Sc₁₁Ni₄Al₉ [Cmmm, orthorhombic] / r²SCAN / ρ 3.75 g/cc / energy relative to competing phases -30 meV atom⁻¹ / cohesive energy of the solid 4.54 eV per atom / N(EF) 0.47 per eV per atom